First-principles data

compound  symmetry  case  functional  atomic volume [Å3/atom]
TaCN3  Pnma  -  r2SCAN+rVV10  12.2
Fe₂GeO₅  Pmc2₁  -  HSE06  15.7
Cr₃Tb₃Te₄  P4mm  -  r2SCAN  24.8
CaScCH  P6₃mc  -  r2SCAN  16.0
Mn3Pd  Immm  -  r2SCAN  14.7
CuLaS₃SiTe  P1̄  without spin polarization  r2SCAN+rVV10  24.5
Pt2O3  Cmmm  -  r2SCAN  11.8
Al₂NiO₆Ti  R3  -  r2SCAN  9.2
Co₁₁LiO₁₂  C2/m  -  r2SCAN+U  9.5
AlB₄Mn  I4̄m2  -  r2SCAN  8.0
Ti3Nb2Mn5  R-3m  -  r2SCAN  13.7
GeTa₂Te₆  C2/c  -  r2SCAN+rVV10  32.5